DFT results

We ran SevenNet-0 (machine-learned potential) on ScYAlN3 [I4mm] (remark: without LO-TO splitting) and found that its maximum zone-center phonon frequency (no LO-TO splitting) is 708 cm^-1. We ran PBEsol on Ag3Sn4 [Amm2] and found that its calculated energy gap is 0.0 eV. When ZrNb3Mo2N6 [P3m1] (+2.4% (0001) biaxial strain, out-of-plane dimension fixed) is calculated with PBE, the density of states within about 0.4 eV of the Fermi energy is 0.425 states/eV per atom, the energy difference ΔE with respect to the unstrained lattice is 24.54 meV/atom and the average in-plane stress (σ_xx + σ_yy)/2 (tensile > 0) is 14.42 GPa. When ZrSiC2 [P6_3mc] is calculated with PBEsol (remark: doubtful), the cell parameter along the c axis is 11.23 Å. When WMoO6 [P4/mmm] (at 6 GPa) is calculated with PET-OMat-S (machine-learned potential), the average volume per atom is 14 Å³/atom. When BaCaZr2O6 [Amm2] (on the lattice of BaSrZr2O6) is calculated with PBEsol, the effective mass of electrons is 0.84 m_e. We ran PBEsol on Li2Sn [Fm-3m] (same cell size and shape as Mg2Sn) and found that its density of states within about 0.2 eV of the Fermi energy is 0.718 states/eV per atom and its average band velocity magnitude at E_F is 5.998 10⁵ m/s. We ran r2SCAN on a nanosheet of CaH2O2 and found that its effective mass of electrons is 0.76 m_e. We ran PBE on HfGeTi2Se8 [Pmm2] (remark: doubtful: it includes the strain energy of another functional's geometry) and found that its E_form is -0.8 eV/atom. When Sr2HfPbO6 [Fm-3m] is calculated with B3LYP, the calculated lowest direct bandgap is 4.574 eV. When K2PbCuBr6 [Fm-3m] is calculated with SevenNet-0 (machine-learned potential), the E_form is -1.2 eV/atom. When InAlB2N4 [R3m] is calculated with PBE, the hole eff. mass (directional harmonic avg.) is 0.762 m_e.